{"compound": "Ba2(PO4)Br", "space_group": "Pbcm", "system": "(010) slab", "method": "DD-RSH-CAM, as a correction to r²SCAN+rVV10", "IP (DD-RSH-CAM) [eV]": 7.99, "electron affinity χ calculated with DD-RSH-CAM [eV]": 0.46}